| crystal | symmetry | theory | result |
|---|---|---|---|
| NaK2HTe | #123 | r2SCAN+rVV10 | calculated least direct gap 2.82 eV; calculated band gap with spin-orbit coupling 1.96 eV |
| HfBeSr2S5 | #36 | HSE | calculated least direct gap 2.03 eV; calculated band gap with spin-orbit coupling 1.90 eV; calculated least direct gap with spin-orbit coupling 2.02 eV |
| CaVO2 | R-3m | r2SCAN+U | calculated least direct gap 2.58 eV |
| FeOHBr | #12 | HSE | calculated least direct gap 3.92 eV |
| Na5At4Cl | #139 | r2SCAN+rVV10 | calculated least direct gap 3.28 eV; calculated band gap with spin-orbit coupling 2.40 eV; calculated least direct gap with spin-orbit coupling 2.40 eV |
| GeAsTe3 | P-31m | GW (G0W0 from r2SCAN) | calculated least direct gap 0.83 eV; quasiparticle weight at valence top 0.76; quasiparticle weight at conduction bottom 0.77; calculated band gap with spin-orbit coupling 0.60 eV; calculated least direct gap with spin-orbit coupling 0.66 eV |
| Mo2CrRbO8 | #147 | HSE | calculated least direct gap 4.47 eV |
| FeKBr3 | #62 | HSE | calculated least direct gap 3.87 eV |